Computed values

| Crystal | Space group | Functional | Result |
|---|---|---|---|
| ScPtAl₂ | Cmcm, No. 63 | DFT (r2SCAN) | cell volume per atom 17.3 Å³ per atom |
| CuNbN2 | R-3m | HSE06 with spin-orbit coupling where it matters, over all directions | electron band mass 0.40 mₑ |
| HfTa₃C₂ | P3m1, No. 156 | DFT (r2SCAN) | computed band-gap energy 0.00 eV |
| Cs24Cr7NbO28 | P1 | hybrid DFT (HSE06) | cell volume per atom 24.2 Å³ per atom |